HSE12 run on trigonal intermetallic Ni2Ga2Al [P-3m1] finished: computed band gap = 0.00 eV